First-principles data

Formula	Case	Method	Remark	Lattice thermal conductivity at 300 K (with only the defect's mass change) [W/(m K)]	Lattice thermal conductivity at 300 K (with only the defect's force-constant change) [W/(m K)]
diamond-cubic germanium	point defect S_Ge, with 1 × 10²⁰ cm⁻³ of charge-neutral defects	HSE06 (partly with r2SCAN force constants) + T-matrix and Boltzmann transport	the same calculation in r2SCAN missed its lab check; rough, as its electronic state depends on the k-points; the force constants are rough	60.9	32.6